First-principles data

compound & space group & system & functional & remark & E$_{surf}$ [J m⁻²] \\
\hline
VWAl & #156 & (11$\bar{2}$0) facet, 6.5 Å film & DFT-PBEsol & - & 2.69 \\
Sc$_3$Ru$_3$BP$_2$ & #189 & (10$\bar{1}$0) facet, 5.6 Å film & r2SCAN+SOC & doubtful: it includes the strain energy of another functional's geometry & 2.18 \\
MoRhPt & #107 & (110) facet, 3.9 Å film & BEEF-vdW & doubtful: it includes the strain energy of another functional's geometry & 2.40 \\
Hf$_3$MnIr$_2$ & #123 & (110) facet, 9.2 Å film & PET-OMat-S (machine-learned potential) & - & 1.74 \\